DFT results

Calculations on Tl2RhBr6 (Fm-3m) with r2SCAN+rVV10 yield a net magnetic moment μ of 0.11 μB/atom.
Calculations on monoclinic CeLiKI5 (C2/c, monoclinic) with r2SCAN+U yield a net magnetic moment μ of 0.00 μB/atom.
Calculations on orthorhombic Cu4O9P2 (Pnma, orthorhombic) with r2SCAN+U yield a net magnetic moment μ of 0.07 μB/atom.
With r²SCAN, we obtain for tetragonal Zn4Ni15Mo (P4/mmm, tetragonal) a net magnetic moment μ of 0.00 μB/atom.
With r²SCAN, we obtain for Sr5In2Bi (I4/mcm) a net magnetic moment μ of 0.28 μB/atom.
Calculations on orthorhombic SnMnCaO4 (Imma, orthorhombic) with r2SCAN+U yield a net magnetic moment μ of 0.00 μB/atom.
Calculations on Mn3Co3Ga2 (Pmmm) with r²SCAN yield a net magnetic moment μ of 1.92 μB/atom.
Calculations on trigonal PuLi2F6 (P-31m, trigonal) with r2SCAN+U yield a net magnetic moment μ of 0.44 μB/atom.
Calculations on V6AlSb (Pm-3) with r²SCAN yield a net magnetic moment μ of 0.22 μB/atom.
Calculations on monoclinic C8H20Cl4CuN2O4 (P21/c, monoclinic) with r2SCAN+rVV10 yield a net magnetic moment μ of 0.03 μB/atom.
Calculations on triclinic CuCeRb2F8 (P-1, triclinic) with r²SCAN yield a net magnetic moment μ of 0.08 μB/atom.
Calculations on monoclinic YbSiN2 (P21/c, monoclinic) with r²SCAN yield a net magnetic moment μ of 0.00 μB/atom.
With r2SCAN+U+rVV10, we obtain for KTiCl4 (C2/c) a net magnetic moment μ of 0.17 μB/atom.
Calculations on RuNb3S6 (P6322) with r²SCAN yield a net magnetic moment μ of 0.00 μB/atom.
With r2SCAN+rVV10, we obtain for monoclinic TaEuK5P4 (Cc, monoclinic) a net magnetic moment μ of 0.64 μB/atom.
With r2SCAN+U+rVV10, we obtain for rhombohedral V3SnBr8 (R-3m, rhombohedral) a net magnetic moment μ of 0.00 μB/atom.
Calculations on monoclinic PdCu2AgCl8 (P2/m, monoclinic) with r2SCAN+U+rVV10 yield a net magnetic moment μ of 0.00 μB/atom.
With r2SCAN+rVV10, we obtain for rhombohedral V3TaTe8 (R-3m, rhombohedral) a net magnetic moment μ of 0.41 μB/atom.
With r²SCAN, we obtain for Ca2Y5Fe2 (Cmce) a net magnetic moment μ of 0.00 μB/atom.
Calculations on Mn4GaC2 (Cmcm) with r²SCAN yield a net magnetic moment μ of 1.42 μB/atom.
With r²SCAN, we obtain for monoclinic Co4MnCr (C2/m, monoclinic) a net magnetic moment μ of 1.08 μB/atom.
Calculations on rhombohedral PuPdSr2O6 (R-3, rhombohedral) with r2SCAN+U yield a net magnetic moment μ of 0.40 μB/atom.
With r²SCAN, we obtain for orthorhombic ZnRh2Ba (Pmmn, orthorhombic) a net magnetic moment μ of 0.08 μB/atom.
With r2SCAN+U, we obtain for Ca2CuF6 (Cmce) a net magnetic moment μ of 0.11 μB/atom.